{"compound": "ordered Mg0.5Cd0.5Te(01-15) surface", "space_group": "R3m", "method": "r²SCAN", "remark": "may be polar", "γ_surf [J m⁻²]": 0.5}
{"compound": "Li2Ti4O9(10-14) surface", "space_group": "P-3c1", "method": "r²SCAN", "VBM depth below vacuum [eV]": 7.5}
{"compound": "ordered Rb0.25Na0.75Ag2", "space_group": "P3m1", "method": "r²SCAN", "modulus of rigidity [GPa]": 19, "Young's modulus E [GPa]": 49}
{"compound": "MgAg5Al2", "space_group": "Immm", "method": "r²SCAN", "heat of formation [eV atom⁻¹]": 0.0}
{"compound": "Hf3TiN4", "space_group": "R-3m", "method": "r²SCAN with the coupling to phonons", "Sommerfeld constant γ from r2SCAN [mJ/(mol K²)]": 11.24}
{"compound": "Y6In3O2", "space_group": "I4/mmm", "method": "r²SCAN", "modulus of rigidity [GPa]": 33, "Young's modulus E [GPa]": 86}
{"compound": "Zr3WN6", "space_group": "Cmc21", "method": "r²SCAN", "a-axis lattice thermal conductivity at 300 K (r2SCAN, phonon BTE) [W/mK]": 7.06, "lattice thermal conductivity along the b axis at 300 K (BTE, r2SCAN) [W/mK]": 4.64, "κph ∥ c (300 K, BTE, r2SCAN) [W/mK]": 7.72, "MFP below which phonons contribute 50% of κ_lat at 300 K (r²SCAN, BTE) [nm]": 45.4, "average LTC at 300 K excluding isotope scattering, from r2SCAN Boltzmann transport calculations [W/mK]": 6.52, "4ph scattering rate Γ_4ph normalised by the total rate for heat-carrying modes at 300 K (BTE with r2SCAN force constants) [%]": 3.1}
{"compound": "Hf2FeAl3", "space_group": "R-3m", "method": "r²SCAN", "heat of formation [eV atom⁻¹]": -0.5}